Calculated properties

Si dangling bond with mixed Ge/O/Si backbonding near the interface of a HfO2/SiO2 stack on Si0.5Ge0.5(001) pseudomorphic to Si, Si0.5Ge0.5 side of interface 4, the lower (001) face of Si0.5Ge0.5 against SiO2, 0.4 Å in
functional: HSE
remark: one site in one model; this method failed its lab check on Si and SiC
vertical level above valence band of Si0.5Ge0.5 (charge 0 to -1): 1.03 eV
relaxation energy after the vertical transition (charge 0 to -1): 0.53 eV
vertical level above valence band of Si0.5Ge0.5 (charge -1 to 0): -0.05 eV
relaxation energy after the vertical transition (charge -1 to 0): 0.56 eV
mass-weighted displacement ΔQ between the charge states (0/-1): 3.8 amu^½ Å

V_Si near the fully strained Si0.5Ge0.5/Si(001) heterointerface, at a depth of 3.5 Å in the Si0.5Ge0.5 from interface 1, with 2 Ge + 2 Si as nearest neighbors
functional: HSE
remark: one site in one model; this method missed its lab check
vertical level above valence band of Si0.5Ge0.5 (charge 0 to -1): 0.52 eV
relaxation energy after the vertical transition (charge 0 to -1): 0.15 eV
vertical level above valence band of Si0.5Ge0.5 (charge -1 to 0): 0.21 eV
relaxation energy after the vertical transition (charge -1 to 0): 0.15 eV
mass-weighted displacement ΔQ between the charge states (0/-1): 2.9 amu^½ Å

near-interface V_O, SiO2 on Si-strained Si0.5Ge0.5(001), 2.1 Å from interface 2 in a-SiO2, coordinated by 2 Si
functional: HSE
remark: one site in one model; one charge is only metastable; the defect moves or rebonds away from this site; this method missed its lab check
vertical level above valence band of Si0.5Ge0.5 (charge +2 to +1): 0.23 eV
relaxation energy after the vertical transition (charge +2 to +1): 0.93 eV
mass-weighted displacement ΔQ between the charge states (+2/+1): 3.9 amu^½ Å